When Pt substituting for Ni (site 2 of 4) in Sc3Ni7P4 (space group C2/m) (1 in 14) is calculated with r2SCAN+rVV10, the density of states within about 0.4 eV of the Fermi level is 0.563 states/eV per atom.